DFT results

Formula, Symmetry, Method, Remark, Enthalpy of formation [eV per atom]
Ga5Sb3Se3, Pmm2, HSE06, -, -0.42
B2Bi2CaS8Sr, Cm, PET-OMAD-S (machine-learned potential), doubtful: it relaxed to a cell whose proportions differ from the given one's by over 8%, -0.90
AgGa4InS3Se4Te, Cm, r2SCAN, -, -0.64
Y3Zn2Ga, P4/mmm, PBEsol, -, -0.46
ScTaAl4, F-43m, SCAN, -, -0.36
AgPS3, Immm, PBEsol, -, 0.00
Sr4ZnCdBi4, Cm, SOGGA11, -, -0.81
GaMn4Si4Zn3, Amm2, PBEsol, -, -0.16
BaHf3S8Sr, Cm, PBEsol, -, -1.79
CaCuS3Y, C2/m, HSE06, -, -1.81
Ag2Cl6SnSr, R3, r2SCAN, -, -1.42
PtRh3, Cmmm, HSE06, doubtful: it includes the strain energy of another functional's geometry, 0.00
AsGa3N3Sb, P3m1, r2SCAN, -, -0.32
S5SeTeZn7, Cm, r2SCAN, -, -0.89
C2ScSe2Y3, P3m1, rMS-RPBEl, doubtful: it includes the strain energy of another functional's geometry, -1.21
Al4GaN5, R3m, r2SCAN, -, -1.41